First-principles data

When RbNbSe3 (space group Pm) is calculated with AM05, the calculated occupied-unoccupied gap is 0.000 eV.
When a neutral Si vacancy (V_Si) in trigonal Sn7Si (space group P3m1, trigonal) (32-atom cell) is calculated with PW91, the calculated occupied-unoccupied gap is 0.000 eV.
We ran DFT-HSE06 on rhombohedral GeS (germanium monosulfide) (space group R3m, rhombohedral) (under -3% of biaxial strain in the (0001) plane) and found that its calculated occupied-unoccupied gap is 0.073 eV.
When a neutral Ge vacancy (V_Ge) (site 2 of 5) in monoclinic Ge5Si11 (space group Pm, monoclinic) (32-atom cell) is calculated with GFN1-xTB (tight binding), the calculated occupied-unoccupied gap is 0.000 eV.